First-principles data

Q: What does r²SCAN give for an O atom (bonded to 1 In, 1 Ga and 1 Zn; 3.00 Å from the defect) at an O vacancy holding two H (charge +2; as one H on metal and a hydroxyl; the missing O was bonded to 2 In and 1 Zn; nearest metals In at 2.0 Å, Zn at 2.5 Å, Zn at 2.8 Å, Zn at 3.7 Å and Ga at 4.0 Å) in amorphous InGaZnO4 of low density (4.75 g/cm³) (remark: not checked against measurements; a learned potential made the glass; includes a lasting rearrangement of the glass; without the cell's charged background, about 0.2 eV higher per unit of positive charge; with the core hole its sign may differ)?
A: The O 1s binding energy shift in the initial-state approximation, relative to the O mean in the pristine film is 0.25 eV and the O 1s binding energy shift without final-state effects, relative to the same atom in the absence of the defect is -0.14 eV.